According to r²SCAN, Br substituting for Se (next to 3 Bi) in a sheet of Bi3SbSe3Te3 (1 in 6) (remark: doubtful) has a total spin magnetic moment of the cell of 0.333 Bohr magnetons and a maximum local spin moment of 0.026 Bohr magnetons.